Computed values

At the HSE06 level, O_i point defect near the interface of a-HfO2 on a-InGaZnO4 (distance 0.0 Å into a-HfO2 from interface 1, bonding: 2 O (q = +2), 1 Ga + 1 Hf + 1 Zn (q = -2)) (remark: one site in one model; one charge is only metastable; includes a wider rearrangement of the stack; the defect moves or rebonds away from this site; this method missed its lab check) shows a Fermi level above the amorphous InGaZnO4 VBM at which charge states 0 and -1 have equal formation energy of 3.12 eV, an E_CBM(a-InGaZnO4) − ε(0/-1) of -0.50 eV, a Fermi level above the amorphous HfO2 VBM at which charge states 0 and -1 have equal formation energy of 2.86 eV and an E_CBM(a-HfO2) − ε(0/-1) of 2.70 eV.